Calculated properties

We ran DFT-PBEsol on tetragonal LuSi₂TaO₈ (I4̄m2, #119) and found that its lowest optical phonon at the zone centre (negative if imaginary) is 121.5 cm⁻¹.

We ran PET-OMAD-S (machine-learned potential) on tetragonal Sn₄PbSe₅ (I4/mmm, #139) (uniaxially strained by +0.75% along [100]) and found that its energy relative to the unstrained cell is 0.177 meV/atom and its uniaxial stress, positive in tension is 0.270 GPa.

We ran DFT-PBE on orthorhombic Nb₂FeAlBa₄O₁₂ (Amm2, #38) (uniaxially strained by +4.5% along [010]) and found that its net moment is 0.25 μB/atom.

We ran PW91 on cubic PtAg₃ (Pm3̄m, #221) (+0.75% biaxial strain parallel to (001)) and found that its volume is 17.2 Å³/atom.

We ran DFT-PBE on monoclinic Ni₂PtFe₃ (C2/m, #12) (+1% biaxial strain parallel to (001)) and found that its volume is 12.4 Å³/atom.

We ran AM05 on cubic NbFeCaBaO₆ (F4̄3m, #216) (remark: not the ground state) and found that its net moment is 0.49 μB/atom.

When a sheet of GeSb2Se4 (+2% uniaxial strain in its plane, at right angles to a shortest lattice vector) is calculated with rev-vdW-DF2, the energy relative to the unstrained cell is 1.988 meV/atom and the uniaxial stress, positive in tension is 1.549 N/m.

We ran DFT-PBEsol on tetragonal CoRuMoTi₃ (P4mm, #99) (+1% biaxial strain parallel to (001)) and found that its net moment is 0.04 μB/atom.